First-principles data

| Crystal | System | Theory | Remark | Greatest recoil energy of any of the slab's O atoms [eV] | Greatest recoil energy of any of the slab's Hf atoms [eV] |
|---|---|---|---|---|---|
| adsorbate-free monoclinic HfO<sub>2</sub>(-111) | one impact of a neutral 5 eV O atom, incident along the normal, on a line that passes 0.80 Å from O 1.2 Å below the top and 1.59 Å from Hf 1.2 Å below the top, slab at 0 K | r²SCAN molecular dynamics | the total energy wasn't well conserved; one trajectory, not a mean | 2.19 | 0.74 |